{"formula": "MnRu₄", "sg": "R3̄m", "xc": "DFT (PBE)", "density of states within about 0.2 eV of the Fermi level [states/eV per atom]": 1.276}
{"formula": "rock salt vanadium(III) nitride", "sg": "Fm3̄m", "xc": "MS2", "density of states within about 0.2 eV of the Fermi level [states/eV per atom]": 0.760}
{"formula": "PdAg₃", "sg": "Pnnm", "xc": "DFT (r2SCAN)", "density of states within about 0.2 eV of the Fermi level [states/eV per atom]": 0.324}
{"formula": "1T-FeCl2", "sg": "P-3m1", "case": "started as octahedral (1T)", "xc": "LDA (VWN)", "density of states within about 0.2 eV of the Fermi level [states/eV per atom]": 0.831, "mean Fermi velocity [10⁵ m/s]": 1.378, "spin polarisation near the Fermi level [%]": -100, "largest spin moment on one atom [μB]": 3.492, "lab value": "FeCl2 (hexagonal, R-3m): ordered moment 4.4 μB (for Fe, neutron diffraction)"}
{"formula": "TaReSe₃Te", "sg": "P3m1", "case": "at 6 GPa", "xc": "PBE+D3(BJ)", "density of states within about 0.2 eV of the Fermi level [states/eV per atom]": 0.878, "spin polarisation near the Fermi level [%]": 10.21}
{"formula": "Ca₂TiTaO₆", "sg": "P4/mmm", "case": "at 12 GPa", "xc": "DFT (PBE)", "density of states within about 0.2 eV of the Fermi level [states/eV per atom]": 0.196}
{"formula": "NaGe₂", "sg": "P3̄m1", "xc": "WC", "density of states within about 0.2 eV of the Fermi level [states/eV per atom]": 0.462, "mean Fermi velocity [10⁵ m/s]": 4.986, "shear modulus (Hill average) [GPa]": 16.11, "Young's modulus (Hill average) [GPa]": 41.42, "elastic constant C11 [GPa]": 88.03, "elastic constant C12 [GPa]": 25.29}
{"formula": "ordered Hf₀.₂₅Ti₀.₇₅Si", "sg": "Pmmm", "xc": "WC", "density of states within about 0.2 eV of the Fermi level [states/eV per atom]": 0.539}
{"formula": "V₃GeS₄O", "sg": "P6̄m2", "xc": "SCAN", "density of states within about 0.2 eV of the Fermi level [states/eV per atom]": 0.252, "spin polarisation near the Fermi level [%]": 71.22, "largest spin moment on one atom [μB]": 2.538}
{"formula": "InBi", "sg": "P4/nmm", "case": "-1.2% uniaxial strain along [001]", "xc": "DFT (PBEsol)", "remark": "doubtful", "density of states within about 0.2 eV of the Fermi level [states/eV per atom]": 0.299}
{"formula": "SnAg2In", "sg": "Fm-3m", "case": "at 12 GPa", "xc": "DFT (PBE)", "density of states within about 0.2 eV of the Fermi level [states/eV per atom]": 0.430, "mean Fermi velocity [10⁵ m/s]": 11.35}
{"formula": "ThPt₂Si₂", "sg": "I4/mmm", "xc": "DFT (PBEsol)", "density of states within about 0.2 eV of the Fermi level [states/eV per atom]": 0.502}